{"formula": "TiNbSi2", "sg": "Immm", "case": "+1% (001) biaxial strain", "xc": "GGA-PBEsol", "density of states N(E) averaged over approximately E_F ± 0.2 eV [states/eV per atom]": 0.476, "mean Fermi speed [10⁵ m/s]": 5.430, "strain energy E_s [meV/atom]": 1.633, "average in-plane stress (tensile positive) [GPa]": 1.825}
{"formula": "HgInS2", "sg": "P63/mmc", "xc": "GGA-PBE", "density of states N(E) averaged over approximately E_F ± 0.2 eV [states/eV per atom]": 0.263}
{"formula": "Ti2NbRu4Al", "sg": "R-3m", "case": "+1.6% biaxial strain in the (11-20) plane, other dimensions held", "xc": "GGA-PBE", "density of states N(E) averaged over approximately E_F ± 0.2 eV [states/eV per atom]": 0.170, "strain energy E_s [meV/atom]": 10.32, "average in-plane stress (tensile positive) [GPa]": 7.447}
{"formula": "fluorite-type cobalt disilicide", "sg": "Fm-3m", "xc": "GGA-PBEsol", "density of states N(E) averaged over approximately E_F ± 0.2 eV [states/eV per atom]": 0.343, "mean Fermi speed [10⁵ m/s]": 7.486, "VRH shear modulus G [GPa]": 71.27, "isotropic Young's modulus in the Voigt–Reuss–Hill (VRH) scheme [GPa]": 190.5, "elastic tensor component C11 [GPa]": 259.6, "elastic tensor component C12 [GPa]": 161.6, "expt.": "Young's modulus 160 GPa, C11 225 GPa (single crystal, 298 K, ultrasonic), C12 138 GPa (single crystal, 298 K, ultrasonic)"}
{"formula": "KFeSSe", "sg": "Cc", "case": "+3.6% biaxial strain in the (001) plane, other dimensions held", "xc": "GGA-PBEsol", "remark": "not the ground state", "density of states N(E) averaged over approximately E_F ± 0.2 eV [states/eV per atom]": 0.478, "spin polarisation of the electronic states near the Fermi level [%]": 45.61, "highest spin magnetic moment among all atomic sites [Bohr magnetons]": 2.293, "strain energy E_s [meV/atom]": 8.875, "average in-plane stress (tensile positive) [GPa]": 1.446}
{"formula": "CrMoO6", "sg": "Pmm2", "xc": "GGA-PBEsol", "density of states N(E) averaged over approximately E_F ± 0.2 eV [states/eV per atom]": 0.172}
{"formula": "TaNiAl2", "sg": "I-4m2", "xc": "GGA-PBE", "density of states N(E) averaged over approximately E_F ± 0.2 eV [states/eV per atom]": 0.783, "mean Fermi speed [10⁵ m/s]": 3.230}
{"formula": "La2Co2AlAs", "sg": "P4mm", "case": "+1.5% biaxial strain in the (001) plane", "xc": "GGA-PBE", "density of states N(E) averaged over approximately E_F ± 0.2 eV [states/eV per atom]": 0.674, "spin polarisation of the electronic states near the Fermi level [%]": 7.96, "highest spin magnetic moment among all atomic sites [Bohr magnetons]": 0.667, "strain energy E_s [meV/atom]": 3.238, "average in-plane stress (tensile positive) [GPa]": 1.655}
{"formula": "LaNiBN", "sg": "P4/nmm", "case": "+3% (100) biaxial strain", "xc": "GGA-PBEsol", "density of states N(E) averaged over approximately E_F ± 0.2 eV [states/eV per atom]": 0.435, "strain energy E_s [meV/atom]": 14.03, "average in-plane stress (tensile positive) [GPa]": 5.722}
{"formula": "TaWSi4", "sg": "Cmmm", "xc": "DFT-LDA", "density of states N(E) averaged over approximately E_F ± 0.2 eV [states/eV per atom]": 0.235}
{"formula": "TaMoS3Se", "sg": "P3m1", "xc": "rev-vdW-DF2", "density of states N(E) averaged over approximately E_F ± 0.2 eV [states/eV per atom]": 0.418}
{"formula": "NiAs-type CrSb", "sg": "P63/mmc", "case": "at 10 GPa", "xc": "DFT-LDA", "density of states N(E) averaged over approximately E_F ± 0.2 eV [states/eV per atom]": 0.738, "spin polarisation of the electronic states near the Fermi level [%]": 23.30, "highest spin magnetic moment among all atomic sites [Bohr magnetons]": 2.061, "expt.": "CrSb (hexagonal, P63/mmc) at ambient pressure: ordered moment 2.7 μB (for Cr, neutron diffraction)"}
{"formula": "VMo2CrN4", "sg": "P-6m2", "case": "+3.6% shear strain between [11-20] and [0001]", "xc": "WC", "density of states N(E) averaged over approximately E_F ± 0.2 eV [states/eV per atom]": 0.466}
{"formula": "AuGaSe2", "sg": "P3m1", "xc": "optB88-vdW", "density of states N(E) averaged over approximately E_F ± 0.2 eV [states/eV per atom]": 0.302}
{"formula": "ZrSi2", "sg": "Fddd", "case": "+3% biaxial strain in the (001) plane", "xc": "GGA-PBEsol", "density of states N(E) averaged over approximately E_F ± 0.2 eV [states/eV per atom]": 0.346, "strain energy E_s [meV/atom]": 25.75, "average in-plane stress (tensile positive) [GPa]": 7.793}
{"formula": "PbSi4C2Ge3", "sg": "R3m", "xc": "DFT-LDA", "density of states N(E) averaged over approximately E_F ± 0.2 eV [states/eV per atom]": 0.238}
{"formula": "BiAlSe3", "sg": "R-3c", "xc": "GGA-PBEsol", "remark": "doubtful", "density of states N(E) averaged over approximately E_F ± 0.2 eV [states/eV per atom]": 0.125}
{"formula": "NiAs-type aluminium arsenide", "xc": "DFT-LDA", "density of states N(E) averaged over approximately E_F ± 0.2 eV [states/eV per atom]": 0.208, "mean Fermi speed [10⁵ m/s]": 6.766}
{"formula": "SrSnSi2", "sg": "P4/mmm", "case": "pressure: 0.5 GPa", "xc": "PBE+SOC", "density of states N(E) averaged over approximately E_F ± 0.2 eV [states/eV per atom]": 0.385}
{"formula": "CuS", "sg": "P63mc", "xc": "r2SCAN meta-GGA", "density of states N(E) averaged over approximately E_F ± 0.2 eV [states/eV per atom]": 0.735, "mean Fermi speed [10⁵ m/s]": 4.543}
{"formula": "Li2PtPdZn4", "sg": "R-3m", "case": "-2% strain applied along the [11-20] axis", "xc": "DFT-LDA", "density of states N(E) averaged over approximately E_F ± 0.2 eV [states/eV per atom]": 0.297, "strain energy E_s [meV/atom]": 0.755, "stress along the uniaxial loading direction (positive for tension) [GPa]": -0.714}
{"formula": "BaNiS2", "sg": "P4/nmm", "case": "-1% uniaxial strain along [001]", "xc": "WC", "density of states N(E) averaged over approximately E_F ± 0.2 eV [states/eV per atom]": 0.478, "strain energy E_s [meV/atom]": 0.810, "stress along the uniaxial loading direction (positive for tension) [GPa]": -1.288}
{"formula": "MgRuO3", "sg": "R-3", "case": "at the lattice parameters of MgFeO3", "xc": "rev-vdW-DF2", "remark": "doubtful: the average over energy may be far from the value at the Fermi level itself, and can even change the other way", "density of states N(E) averaged over approximately E_F ± 0.2 eV [states/eV per atom]": 0.705}
{"formula": "Zn5Ga", "sg": "P-6m2", "xc": "r2SCAN meta-GGA", "remark": "doubtful: the k-mesh, or the interpolation on it, may be too coarse", "density of states N(E) averaged over approximately E_F ± 0.2 eV [states/eV per atom]": 0.239}